{"formula": "germanium(IV) nitride", "sg": "I-43d", "xc": "HSE06", "computed band gap [eV]": 3.44}
{"formula": "niobium monocarbide", "sg": "Cmcm", "xc": "PBEsol", "lowest optical phonon at the zone centre (negative if imaginary) [cm⁻¹]": 180.6}
{"formula": "BCo2Ga2La", "sg": "P4/mmm", "xc": "LDA", "density of states within about 0.2 eV of the Fermi level [states/eV per atom]": 0.690, "spin polarisation near the Fermi level [%]": 7.72, "largest spin moment on one atom [μB]": 0.603}
{"formula": "MgZnSe2", "sg": "P-4m2", "xc": "PBEsol+U", "volume [Å³/atom]": 24.2}
{"formula": "PSe4Y", "sg": "P-1", "xc": "r2SCAN+D3(BJ)", "remark": "doubtful", "hole mass (harmonic mean over directions) [m_e]": 1.137}
{"formula": "ordered LaIn0.5Al0.5", "sg": "P4/mmm", "xc": "HSE06", "elastic constant C13 [GPa]": 43.13, "elastic constant C33 [GPa]": 71.12, "elastic constant C44 [GPa]": 48.16, "Poisson's ratio (Hill average)": 0.261, "longitudinal speed of sound in a polycrystal [km/s]": 3.939, "transverse speed of sound in a polycrystal [km/s]": 2.239}
{"formula": "AcK2LaSe4", "sg": "P2/m", "xc": "MACE-MPA-0 (machine-learned potential)", "remark": "without LO-TO splitting", "highest zone-center phonon frequency [cm-1]": 152}
{"formula": "AgCuZnSnTe4", "sg": "I-4", "xc": "PET-MAD-S 1.6 (machine-learned potential)", "formation energy [eV/atom]": -0.28}
{"formula": "CHfN3Ta3", "sg": "P3m1", "xc": "r2SCAN", "resistivity from phonons at 300 K (in the basal plane) [μΩ cm]": 58.99, "resistivity from phonons at 300 K (along c) [μΩ cm]": 38.17, "electron-phonon coupling constant λ": 0.753, "electrons' mean free path at 300 K [nm]": 3.443}
{"formula": "cobalt mononitride", "sg": "F-43m", "xc": "MACE-MPA-0 (machine-learned potential)", "remark": "without LO-TO splitting", "highest zone-center phonon frequency [cm-1]": 266}
{"formula": "NdHI2", "sg": "P63/mmc", "xc": "r2SCANh", "remark": "doubtful: the run may have ended in a false, metastable or unconverged electronic or spin state", "computed band gap [eV]": 2.18}
{"formula": "NOZr3", "sg": "R-3", "xc": "SevenNet-l3i5 (machine-learned potential)", "remark": "without LO-TO splitting", "highest zone-center phonon frequency [cm-1]": 539}
{"formula": "HfPd5Zn", "sg": "P4/mmm", "xc": "PBEsol", "bulk modulus [GPa]": 164}
{"formula": "Au2CuZn3", "sg": "P4/mmm", "xc": "HSE06", "volume [Å³/atom]": 15.0}
{"formula": "Br2HgO2Sr2", "sg": "C2/m", "xc": "LDA", "mean electron effective mass [m_e]": 0.45}
{"formula": "CaSe3Sn2", "sg": "P-3m1", "xc": "SCAN+rVV10", "formation energy [eV/atom]": -0.97}